Computed values

formula & case & method & remark & result \\
\hline
sinoite (disilicon dinitride oxide) & point defect Be$_{Si}$, in the growth that favours it most, with chemical potentials relative to the elements of -2.09 eV for Be and -1.6 eV for Si & r2SCAN with HSE06 band edges & not checked against measurements & charge-state 0 formation energy (E$_{F}$ at the VB maximum) 5.22 eV \\
the gas-phase reaction Pb(NMe2)4 → Pb(NMe2)3 + NMe2 & - & a collision-limit estimate on ωB97M-V//PBE0-D3(BJ) & not checked against measurements & log10 k$_{∞}$ (s⁻¹), upper bound, 200 °C 9.4; log10 k$_{∞}$ (s⁻¹), upper bound, 300 °C 11.5; log10 k$_{∞}$ (s⁻¹), upper bound, 400 °C 13.0 \\